| compound | space group | system | functional | remark | result |
|---|---|---|---|---|---|
| SrAl2S2Se2 | Cccm | - | PET-OMat-S+D3(BJ) (machine-learned potential) | - | ΔH$_f$ -1.4 eV/atom |
| Hf6NiGe2 | P-62m | -1% uniaxial strain along [0001] | r2SCAN+SOC | - | atomic volume 19 A^3/atom |
| orthorhombic ordered Ba$_{0.5}$Sr$_{0.5}$PtGaSn$_2$ | Amm2 | - | DFT-PBEsol | - | ΔH$_f$ -0.7 eV/atom |
| cubic Sr$_2$ZrAlO$_6$ | Fm$\bar{3}$m | - | MACE-MPA-0 (machine-learned potential) | - | K$_0$ 145 GPa |
| rhombohedral Hf$_2$WAl$_3$ | R$\bar{3}$m | +1.5% uniaxial strain along [0001] | DFT-PBEsol | without LO-TO splitting | top zone-centre optical mode 496 cm⁻¹ |
| HfTi2In | Pmmm | - | DFT-PBEsol | - | K$_0$ 108 GPa |
| monoclinic MgCu$_2$GeSe$_3$Te | Cm | on the lattice of MgCu2SiSe3Te | DFT-r2SCAN | - | mean distance to the closest neighbouring atom 2.431 Å; mean Ge-site bond distance (CN = 4) 2.442 Å |
| monoclinic Al$_4$GeO$_8$ | C2/m | +1% uniaxial strain along [100] | DFT-r2SCAN | - | total energy per atom referenced to zero strain 0.510 meV per atom; tension-positive uniaxial stress 1.703 GPa |
| orthorhombic Ge$_2$Sn$_4$SiC | Amm2 | - | DFT-r2SCAN | - | first-shell Ge bond distance (max.) 2.072 Å |
| rhombohedral Ta$_2$W$_4$Mo | R$\bar{3}$m | - | optPBE-vdW | - | electronic DOS in a window of about ±0.2 eV centered on the Fermi energy 0.409 states/eV per atom |
| Mg2PbS3 | P-3m1 | - | WC | - | atomic volume 20 A^3/atom |
| Sr2Ca4TeSe2S3 | C2 | - | PET-MAD-S 1.6 (machine-learned potential) | - | aggregate shear-wave velocity V$_S$ 3.005 km s⁻¹; Debye temperature derived from elastic moduli 329.7 K |
| cubic BaPbO3 | Pm-3m | - | DFT (LDA) | - | electronic DOS in a window of about ±0.2 eV centered on the Fermi energy 0.447 states/eV per atom |
| Zn4SSe2Te | Cmmm | - | SevenNet-l3i5 (machine-learned potential) | - | atomic volume 20 A^3/atom |
| hexagonal Hf$_4$ZnSnC$_2$ | P$\bar{6}$m2 | - | DFT-r2SCAN | - | ΔH$_f$ -0.8 eV/atom |
| monoclinic ordered Hf$_{0.5}$Zr$_{0.5}$GeO$_4$ | Cm | - | DFT-HSE06 | - | atomic volume 12 A^3/atom |
| tetragonal KRbO | P4/nmm | - | DFT-HSE06 | - | ρ$_{calc}$ 3.202 g/cm³; mean distance to the closest neighbouring atom 2.566 Å; lattice parameter a 4.670 Å; lattice constant c 6.684 Å; mean Rb-site bond distance (CN = 8) 3.061 Å |
| In3GaAs3Sb | Pm | -0.75% uniaxial strain along [001] | SOGGA11 | - | atomic volume 29 A^3/atom |
| monoclinic ordered ZrS$_{1.5}$Se$_{0.5}$ | Pm | - | PET-MAD-S 1.6 (machine-learned potential) | doubtful: it includes the strain energy of another functional's geometry | ΔH$_f$ -1.8 eV/atom |
| Na2TlTaSe4 | I-42m | - | MACE-MPA-0 (machine-learned potential) | - | lowest optical phonon frequency at Γ (imaginary shown as negative) -30.84 cm⁻¹ |
| orthorhombic ordered CuIn$_{0.5}$Ga$_{0.5}$TeSe | Fmm2 | - | DFT-HSE06 | doubtful | effective mass of electrons 0.08 m_0 |
| orthorhombic ordered PbGe$_{0.5}$Sn$_{0.5}$ | Pmm2 | at 4.5 GPa | DFT-r2SCAN | - | lattice parameter a 4.429 Å; b-axis lattice constant 4.477 Å; lattice constant c 12.94 Å; ρ$_{calc}$ 7.841 g/cm³; mean distance to the closest neighbouring atom 2.700 Å; minimum distance from Sn to its nearest neighbors 2.639 Å |
| tetragonal K$_2$WOCl$_5$ | I4mm | on the lattice of Rb2WOCl5 | HSEsol | - | calculated band gap 0.0 eV |
| LuAgZn2 | R-3m | on the lattice of LaAgZn2 | DFT-PBEsol | - | electronic DOS in a window of about ±0.2 eV centered on the Fermi energy 0.693 states/eV per atom; Fermi-surface average of v$_F$ 5.643 10⁵ m/s; free-carrier plasma energy averaged over all directions 5.842 eV; in-plane Drude plasma frequency 6.304 eV; Drude plasma energy ħω_p along the c axis 4.784 eV; orientation-averaged ρλ product 9.906 10⁻¹⁶ Ω m² |
| L12 Mn3Ge | Pm-3m | +2.4% uniaxial strain along [001], other dimensions held | DFT-HSE06 | doubtful | lowest optical phonon frequency at Γ (imaginary shown as negative) 141.9 cm⁻¹ |
| monoclinic ordered Cs$_{0.75}$Rb$_{1.25}$Se | Pm | on the lattice of Cs3Rb5Te4 | DFT-r2SCAN | without LO-TO splitting | top zone-centre optical mode 102 cm⁻¹ |
| triclinic ordered ZnSn$_{0.5}$Si$_{0.5}$SbP | P1 | - | DFT (LDA) | - | atomic volume 24 A^3/atom |
| Be2Si2PSb3 | C2 | - | mBEEF | - | atomic volume 22 A^3/atom |
| tetragonal SrTiPt$_2$Ga | I$\bar{4}$m2 | -0.5% biaxial strain in the (001) plane | DFT-HSE06 | without LO-TO splitting | top zone-centre optical mode 240 cm⁻¹ |
| trigonal ZrMo$_3$S$_5$Te$_3$ | P3m1 | - | HSE06+D3(BJ) | - | electronic DOS in a window of about ±0.4 eV centered on the Fermi energy 0.147 states/eV per atom; spin polarisation near the Fermi level 15.51 %; Voigt–Reuss–Hill shear modulus 40.35 GPa; Young's modulus (Voigt–Reuss–Hill average) 100.9 GPa; elastic stiffness constant C$_{11}$ 172.5 GPa; elastic stiffness constant C$_{12}$ 72.90 GPa |
| orthorhombic Ag$_{10}$PtAu | Fmmm | +1.5% biaxial strain in the (100) plane | DFT-PBEsol | - | electronic DOS in a window of about ±0.4 eV centered on the Fermi energy 0.284 states/eV per atom; total energy per atom referenced to zero strain 4.340 meV per atom; mean in-plane stress σ$_∥$ (positive = tensile) 2.868 GPa |
| PtRh5 | P-62m | - | DFT-HSE06 | - | calculated band gap 0.0 eV |